Simulation summary

- garnet-type Ca3In2Si3O12, Vac_In defect: r²SCAN with HSE06 band edges no-phonon line energy for electron trapping by the defect in charge state -2 2.96 eV, structural relaxation energy after a defect of charge -2 captures an electron 1.29 eV, mean phonon energy ħω for electron capture at q = -2 76 meV, lower bound on the electron–phonon coupling strength (Huang–Rhys S) for electron capture at defect charge -2 16.9, classical barrier for electron capture by multiphonon emission at a center of charge -2 0.54 eV, emission maximum assuming radiative electron capture by a center of charge -2 1.67 eV
- Mg2TaN3 (space group No. 12), S_N defect, site 8j at 0.25 0.17 0.27: r²SCAN with HSE06 band edges ε(+1/0) − E_v 2.13 eV, E_c − ε(+1/0) 0.00 eV
- sodium tetrabromogallate(010) (space group No. 62), outermost layer half a plane of Br, subsurface NaGaBr2: r²SCAN+rVV10 surface energy 0.13 J m⁻²
- rock-salt YSe (space group Fm-3m), neutral Se vacancy, Se-rich: r²SCAN formation enthalpy 4.19 eV
- diamond cubic silicon (space group No. 227), As_Si-In_Si: HSE06 (remark: shallow levels aren't counted) only stable charge state 0 e
- hafnium titanate (space group No. 88), N_O defect: r²SCAN with HSE06 band edges (remark: further charges may be stable) no-phonon line energy for electron trapping by the defect in charge state 0 3.25 eV, structural relaxation energy after a defect of charge 0 captures an electron 1.47 eV, mean phonon energy ħω for electron capture at q = 0 50 meV, classical barrier for electron capture by multiphonon emission at a center of charge 0 0.54 eV, emission maximum assuming radiative electron capture by a center of charge 0 1.78 eV, 300 K emission peak width (FWHM) for capture of a CBM electron by the 0 charge state 0.74 eV
- Ga2GeO5 (space group No. 63), Fe_Ga defect: r²SCAN with HSE06 band edges (remark: further charges may be stable) no-phonon line energy for electron trapping by the defect in charge state +1 2.86 eV, structural relaxation energy after a defect of charge +1 captures an electron 1.24 eV, mean phonon energy ħω for electron capture at q = +1 74 meV, lower bound on the electron–phonon coupling strength (Huang–Rhys S) for electron capture at defect charge +1 16.6, classical barrier for electron capture by multiphonon emission at a center of charge +1 0.53 eV, emission maximum assuming radiative electron capture by a center of charge +1 1.62 eV
- Ag2BeGeS4 (space group No. 82), Al_Ge defect: r²SCAN with HSE06 band edges ε(0/-1) − E_v 0.19 eV, E_c − ε(0/-1) 2.47 eV
- galena (lead sulfide), (100) surface plane, outermost layer PbS, subsurface PbS: r²SCAN+rVV10 surface energy 0.38 J m⁻²
- Sr6SeS5 (space group No. 12), F_S defect, site 4h at 0 0.17 0.5, in the growth that favours it most: r²SCAN+rVV10 with HSE06 band edges energy of formation for net charge +1 with the electron chemical potential at the VBM -2.08 eV, energy of formation for net charge 0 with the electron chemical potential at the VBM 1.16 eV, energy of formation for net charge -1 with the electron chemical potential at the VBM 4.89 eV
- BaSm2PtO5(101) (space group No. 127), outermost layer Sm, subsurface 2 O, from the bulk band edges: r²SCAN (remark: 4f levels left out) EA 1.25 eV
- Ba8RhPd5 (space group No. 82), Pd/Rh site exchange, charge: 0: r²SCAN antisite pair formation energy (nearby sites) -0.03 eV
- BeAs2 (space group No. 15), C_As defect, site 8f at 0.17 0.06 0.93: r²SCAN with HSE06 band edges ε(0/-1) − E_v 0.03 eV, E_c − ε(0/-1) 0.98 eV
- Ca4NiO6 (space group R-3c): r²SCAN convex hull distance ΔE_hull 0.0 meV per atom, cohesive energy E_c 5.37 eV/atom, volumetric mass density 3.96 g/cm³
- monoclinic indium monoselenide (space group No. 12), O_Se defect, in the growth that favours it most: r²SCAN+rVV10 with HSE06 band edges energy of formation for net charge +2 with the electron chemical potential at the VBM 1.78 eV, energy of formation for net charge 0 with the electron chemical potential at the VBM 0.81 eV, energy of formation for net charge -2 with the electron chemical potential at the VBM 4.09 eV
- β-Mn2V2O7 (space group C2/m), (110) surface, ending in O over O and Mn: r²SCAN+U site-projected magnetic moment of the outermost Mn atoms 4.08 Bohr magnetons
- SrLaGaS4(010) (space group No. 11), outermost layer S, subsurface SrLaGaS2, from the bulk band edges: HSE06 EA 3.90 eV
- wurtzite-kesterite Ag2ZnSiS4(010), outermost layer S, subsurface AgZnS: r²SCAN perpendicular relaxation of the outermost sulfur atoms away from the slab's central plane 0.18 Å
- Ca2PdPtZn(110) (space group No. 44), outermost layer half a plane of Zn, subsurface Ca: r²SCAN isotropic part of the surface stress tensor (positive for tension) 1.3 N/m
- Cu0.9Ag0.1GaTe2 (space group I-42d), random alloy: r²SCAN+rVV10 average Cu–Te bond length 2.56 Å, average Ag–Te bond length 2.72 Å
- CoNiMnGa (space group Fm-3m), random alloy: r²SCAN mean atomic volume 11.8 Å³ per atom
- Ag2F5(001) (space group No. 2), outermost layer F, subsurface F and 2 Ag, from the bulk band edges: r²SCAN EA 7.54 eV
- yttrium orthovanadate (space group No. 141), Y_i defect: r²SCAN with HSE06 band edges (remark: further charges may be stable) ε(+3/+2) − E_v 2.75 eV, E_c − ε(+3/+2) 1.74 eV
- Pd5Al3(010) (space group No. 55), outermost layer Pd, subsurface Al: r²SCAN perpendicular relaxation of the outermost palladium atoms away from the slab's central plane -0.16 Å